Calculated properties

Crystal; Symmetry; System; Functional; Remark; Result; measured
Ba2Au3; Cmcm; -; GGA-PBEsol; -; formation energy from the elements -0.68 eV/atom; -
K2H2MnOF5; P21/m; S-on-O substitution (SO), 1 of 4 replaced; vdW-DF2; not the ground state; "total spin magnetic moment of the cell 16 μ_B; maximum atom-resolved spin moment 3.636 μ_B"; -
AlInCu2S2Se2; C2; neutral vacancy on the Al sublattice (VAl), 32-atom simulation cell; HSE; doubtful: the moment doesn't fit the electron count, so bands are partly filled on this k-mesh; "calculated largest spacing between adjacent energy levels near the Fermi level 1.227 eV; calculated E_gap (HOMO-LUMO) 0.000 eV; total spin magnetic moment of the cell 2 μ_B; maximum atom-resolved spin moment 0.221 μ_B"; -
In2GaAlTe4; C2; -; GGA-PBEsol; -; lowest q = 0 optical phonon frequency ν_opt (minus sign if imaginary) 24.17 1/cm; -
ZnCaP; C2/m; (001) surface, thickness t = 12.5 Å; r²SCAN; -; EA 1.92 eV; -
Pb2SSe; P4/nmm; (001) surface, 12.3 Å film; r²SCAN+SOC; -; surface energy σ 0.15 J m-2; -
beta-B3Si; -; Ni-on-Si substitution (NiSi) (site 1 of 2), 1 of 8 replaced; GGA-PBEsol; -; substitution energy E_sub 2.23 eV; -
Hf5Ga; Cmmm; (010) surface, 6.5 Å film; r²SCAN; -; work function Φ 4.02 eV; -
Au5Hf; Cmmm; (010) surface, thickness t = 18.1 Å; HISS; -; work function Φ 5.00 eV; -
Zn2MgS3; Cmc21; (100) surface, thickness t = 11.6 Å; HISS; -; EA 3.04 eV; -
In3Zn2; P4/mbm; -; HISS; -; DOS near EF (about ±0.2 eV) 0.344 states/eV per atom; -
ZnIr2Sc3; P4/mmm; (101) surface, thickness t = 9.1 Å; DFT-LDA; doubtful: it includes the strain energy of another functional's geometry; surface energy σ 2.30 J m-2; -
V3W3N4; P4mm; -; PET-MAD-S 1.6 (machine-learned potential); -; lowest q = 0 optical phonon frequency ν_opt (minus sign if imaginary) 70.85 1/cm; -
AlCa2Sr; P4mm; (110) surface, thickness t = 10.9 Å; rMS-RPBEl; doubtful: it includes the strain energy of another functional's geometry; surface energy σ 0.46 J m-2; -
YSr2SbO6; R-3; (11-20) surface, thickness t = 11.7 Å; HLE16; -; IP 6.85 eV; -
cubic tin(IV) oxide; Pa-3; Be-on-Sn substitution (BeSn), 1 of 16 replaced; DD-RSH-CAM; doubtful; calculated largest spacing between adjacent energy levels near the Fermi level 3.424 eV; undoped SnO2 (P42/mnm): band gap 3.5 eV (approximate)